Computed values

Compound, Symmetry, Case, Method, Remark, Result
HfZrTiN3, "P3m1, trigonal", -, r2SCAN+D3(BJ)-ATM, -, average DOS within approximately ±0.4 eV of the Fermi level 0.339 states/eV per atom
Ru3Ir5, "Amm2, orthorhombic", "Cu dopant on a Ru site (CuRu) (site 1 of 3), dopant: Cu, 8.33%", r²SCAN, -, average DOS within approximately ±0.4 eV of the Fermi level 0.960 states/eV per atom
Mn3Co, "Pm-3m, cubic", -, GGA-PBE, doubtful, average DOS within approximately ±0.4 eV of the Fermi level 1.455 states/eV per atom; maximum zone-centre phonon frequency ω_max of the modelled cell 214.8 cm⁻¹; alloy formation energy referenced to the Fm-3m phases of manganese and cobalt -8.392 meV per atom
Pt, Fm-3m, "neutral H interstitial, 27-atom cell", LAK, doubtful, average DOS within approximately ±0.4 eV of the Fermi level 1.366 states/eV per atom
Hf4N3, "I4/mmm, tetragonal", "neutral N vacancy (VN) (site 2 of 2), 35-site supercell", AM05, -, average DOS within approximately ±0.4 eV of the Fermi level 0.488 states/eV per atom
WMo3Te8, "Pm, monoclinic", "Sb dopant on a Te site (SbTe) (site 1 of 8), 1-in-16 replacement", r2SCAN+D3(BJ), -, average DOS within approximately ±0.4 eV of the Fermi level 0.301 states/eV per atom
PtNi2Si3, "P-4m2, tetragonal", -, r²SCAN, -, average DOS within approximately ±0.4 eV of the Fermi level 0.418 states/eV per atom
A15 Mo3Si, -, -, DFT-LDA, -, average DOS within approximately ±0.4 eV of the Fermi level 0.492 states/eV per atom
LiOsO3, "R-3c, rhombohedral", "Bi dopant on an Os site (BiOs), 1-in-8 replacement", DFT-LDA, -, average DOS within approximately ±0.4 eV of the Fermi level 0.544 states/eV per atom
rock-salt LaAs, -, -, PBE+D3(BJ), -, average DOS within approximately ±0.4 eV of the Fermi level 0.160 states/eV per atom
D022 VAl3, -, "Ta dopant on a vanadium site (Ta_{V}), dopant: Ta, 11.1%", GGA-PBE, -, average DOS within approximately ±0.4 eV of the Fermi level 0.281 states/eV per atom
Ti2VC3, "Immm, orthorhombic", -, WC, -, average DOS within approximately ±0.4 eV of the Fermi level 0.318 states/eV per atom
Ge-IV, -, "substitutional As atom (AsGe), 1-in-32 replacement", optB86b-vdW, -, average DOS within approximately ±0.4 eV of the Fermi level 0.274 states/eV per atom
RhNiPb4, I422, -, r²SCAN, -, average DOS within approximately ±0.4 eV of the Fermi level 0.591 states/eV per atom
Ru2CoCuAl2, "P2/m, monoclinic", -, DFT-LDA, -, average DOS within approximately ±0.4 eV of the Fermi level 0.962 states/eV per atom; near-EF spin polarization -21.35 %; largest atomic spin magnetic moment 0.989 μ_B
NbMoWReS8, Pmm2, -, r²SCAN, -, average DOS within approximately ±0.4 eV of the Fermi level 0.356 states/eV per atom
Ag11CuSn4, "Fmm2, orthorhombic", "neutral Ag vacancy (VAg) (site 4 of 5), 32-site supercell", GGA-PBE, -, average DOS within approximately ±0.4 eV of the Fermi level 0.295 states/eV per atom
Pt3TeSe5, "P31m, trigonal", "Ga dopant on a Pt site (GaPt), 1-in-9 replacement", rev-vdW-DF2, -, average DOS within approximately ±0.4 eV of the Fermi level 0.318 states/eV per atom
BaCu2As2, I4/mmm, "Pd substituting for Cu, 1 in 10", r²SCAN, -, average DOS within approximately ±0.4 eV of the Fermi level 0.454 states/eV per atom
Heusler-type Mn3Si, -, "Ge dopant on a Si site (GeSi), dopant: Ge, 25%", GGA-PBEsol, doubtful, average DOS within approximately ±0.4 eV of the Fermi level 0.830 states/eV per atom; near-EF spin polarization 73.57 %; total spin moment per cell 4.169 μ_B; largest atomic spin magnetic moment 2.379 μ_B
C15 ScIr2, -, "neutral Ir-on-Sc antisite defect (IrSc), 24-site supercell", GGA-PBEsol, -, average DOS within approximately ±0.4 eV of the Fermi level 0.869 states/eV per atom
Pt5InPb, "P4/mmm, tetragonal", "neutral In vacancy (VIn), 28-site supercell", r²SCAN, doubtful, average DOS within approximately ±0.4 eV of the Fermi level 0.625 states/eV per atom
TaSnSe4, P2/m, "neutral Sn interstitial, 24-atom cell", r2SCAN+rVV10, -, average DOS within approximately ±0.4 eV of the Fermi level 0.321 states/eV per atom
TiAg3, "Imm2, orthorhombic", -, GGA-PBE, -, average DOS within approximately ±0.4 eV of the Fermi level 0.960 states/eV per atom
CoPtNiAl3, "C2/m, monoclinic", "Au dopant on a Pt site (AuPt), 1-in-4 replacement", r²SCAN, -, average DOS within approximately ±0.4 eV of the Fermi level 0.329 states/eV per atom; near-EF spin polarization -28.96 %; largest atomic spin magnetic moment 1.328 μ_B
Ca2CuGe, "Amm2, orthorhombic", -, revPBE, -, average DOS within approximately ±0.4 eV of the Fermi level 0.566 states/eV per atom
TaMoS3Se, "P3m1, trigonal", "neutral Mo vacancy (VMo), 24-site supercell", r²SCAN, -, average DOS within approximately ±0.4 eV of the Fermi level 0.506 states/eV per atom
Pd3Cu, "I4/mmm, tetragonal", "neutral Cu vacancy (VCu), 32-site supercell", r²SCAN, doubtful, average DOS within approximately ±0.4 eV of the Fermi level 1.018 states/eV per atom
Si2CGe, "R3m, rhombohedral", "Ga dopant on a Si site (GaSi) (3-fold site), 1-in-14 replacement", WC, doubtful, average DOS within approximately ±0.4 eV of the Fermi level 0.199 states/eV per atom
La2Pd5Au5, P-3m1, "Y substituting for La, 1 in 6", GGA-PBE, -, average DOS within approximately ±0.4 eV of the Fermi level 0.406 states/eV per atom
TiTa2NbC4, "P2/m, monoclinic", -, GGA-PBE, -, average DOS within approximately ±0.4 eV of the Fermi level 0.325 states/eV per atom; G_VRH 210.9 GPa; E_VRH 512.0 GPa; νH 0.214
SbVS4, "P-6m2, hexagonal", "Pb dopant on a Sb site (Pb_{Sb}), 1-in-4 replacement", PBE+D3(BJ), -, average DOS within approximately ±0.4 eV of the Fermi level 0.579 states/eV per atom; near-EF spin polarization -10.74 %; largest atomic spin magnetic moment 0.461 μ_B